{"formula": "Y2GaTe", "sg": "Cmcm", "case": "(001) surface, 4.1 Å film", "xc": "r2SCAN", "workfunction [eV]": 2.88}
{"formula": "Pb₃Sn₂S₄Se(100) surface", "sg": "I4mm", "case": "4.2 Å thick film", "xc": "HSE06", "theoretical bandgap [eV]": 2.11}
{"formula": "Be3ZnTe4", "sg": "P-43m", "case": "S substituting for Te, 1 in 32", "xc": "PBEsol+D3(BJ)", "remark": "doubtful: it includes the strain energy of another functional's geometry", "ΔE_sub [eV]": -1.12}
{"formula": "B2 nickel monoaluminide", "case": "substitutional Nb impurity at the Ni site (NbNi), substitution level 1/16", "xc": "optB88-vdW", "remark": "doubtful: it includes the strain energy of another functional's geometry", "ΔE_sub [eV]": 2.24}
{"formula": "zinc(II) bromide (ZnBr₂)", "case": "neutral Zn on the Br site (ZnBr) in a sheet, cell size N_atoms = 36", "xc": "r2SCAN+D3(BJ)-ATM", "total spin moment per cell [μ_B]": 1, "maximum atom-resolved spin moment [μ_B]": 0.125}
{"formula": "Ca₄Ti₄O₁₁", "sg": "Pm", "xc": "PBEsol", "unit-cell parameter a [Å]": 5.349, "unit cell dimension b [Å]": 7.592, "lattice parameter c [Å]": 5.445}
{"formula": "Cu₂FeSiSe₄", "sg": "Fmm2", "case": "substitutional Al impurity at the Si site (AlSi), substitution level 1/4", "xc": "HSE06", "theoretical widest gap in the density of states around E_F [eV]": 1.393, "theoretical ε(lowest unoccupied) − ε(highest occupied) [eV]": 0.000}
{"formula": "Ti₄FeZn(110) surface", "sg": "P4/mmm", "case": "8.3 Å thick film", "xc": "MACE-MPA-0 (machine-learned potential)", "γ_surf [J/m²]": 1.74}
{"formula": "Ba₂WAlO₆", "sg": "Fm3̄m", "case": "substitutional Zn impurity at the Al site (ZnAl), substitution level 1/4", "xc": "r2SCAN", "density of electronic states g(E) within roughly 0.4 eV on either side of the Fermi level [states/eV per atom]": 0.359}
{"formula": "Fe₂Ge(110) surface", "sg": "I4/mmm", "case": "10.8 Å thick film", "xc": "r2SCAN", "workfunction [eV]": 4.52}
{"formula": "AgHS", "sg": "Aem2", "xc": "r2SCAN+D3(BJ)", "theoretical widest gap in the density of states around E_F [eV]": 2.211, "theoretical ε(lowest unoccupied) − ε(highest occupied) [eV]": 2.211}
{"formula": "ScAl₃N₄", "sg": "Amm2", "case": "substitutional C impurity at the N site (CN) (next to 4 Al), substitution level 1/32", "xc": "LDA", "total spin moment per cell [μ_B]": 1, "maximum atom-resolved spin moment [μ_B]": 0.571}
{"formula": "HfZrC₂", "sg": "P3m1", "case": "substitutional Sc impurity at the Zr site (ScZr) (site 2 of 3), substitution level 1/9", "xc": "HSE06", "density of electronic states g(E) within roughly 0.4 eV on either side of the Fermi level [states/eV per atom]": 0.123}
{"formula": "RhAgTe₄(100) surface", "sg": "P2/m", "case": "10.2 Å thick film", "xc": "PBEsol+DMFT", "theoretical bandgap [eV]": 0.00}
{"formula": "Pb₆CdTe₇", "sg": "I4/mmm", "case": "neutral missing Te atom (VTe) (site 2 of 4), cell size N_atoms = 28", "xc": "DD-PBE0", "theoretical ε(lowest unoccupied) − ε(highest occupied) [eV]": 0.079}
{"formula": "tetragonal scheelite bismuth vanadium tetraoxide", "sg": "I4₁/a", "case": "substitutional S impurity at the O site (S_O), S doping level: 6.25%", "xc": "r2SCAN", "lattice parameter c [Å]": 12.15, "mean nearest-neighbor distance d_NN of the dopant site [Å]": 2.350, "ΔV_atom/V_atom [%]": 9.197}
{"formula": "CrIrCo2", "sg": "Cmcm", "case": "(001) surface, 8.0 Å film", "xc": "PET-OMat-S (machine-learned potential)", "γ_surf [J/m²]": 2.45}
{"formula": "Nb5Sn", "sg": "Cmmm", "case": "(100) surface, 6.9 Å film", "xc": "HSE03", "remark": "doubtful: it includes the strain energy of another functional's geometry", "γ_surf [J/m²]": 2.23}
{"formula": "CaF2-type nickel disilicide", "case": "substitutional Hf impurity at the Ni site (HfNi), substitution level 1/8", "xc": "r2SCAN", "ΔE_sub [eV]": 3.02}
{"formula": "Ba₈Sn₃GeP₈", "sg": "P1", "xc": "r2SCAN", "enthalpy of mixing ΔH_mix from the P21/c end members Ba₂GeP₂ and Ba₂SnP₂ [meV per atom]": 4.596}
{"formula": "SrCuSb", "sg": "P6₃/mmc", "xc": "HSEsol", "theoretical bandgap [eV]": 0.41}
{"formula": "Sc5Fe2Cu", "sg": "Fmmm", "case": "Li substituting for Cu, 1 in 4", "xc": "PBEsol", "ΔE_sub [eV]": 1.07}
{"formula": "SnBiSbTe₄", "case": "substitutional Ge impurity at the Bi site (GeBi) in a sheet, substitution level 1/4", "xc": "SG4", "remark": "doubtful", "workfunction [eV]": 4.87}
{"formula": "Ta4W5", "sg": "I4/mmm", "case": "(101) surface, 12.1 Å film", "xc": "r2SCAN", "mean nearest-neighbor separation [Å]": 2.672, "film thickness measured between the outermost atomic centers [Å]": 10.89, "shortest interatomic distance [Å]": 2.574}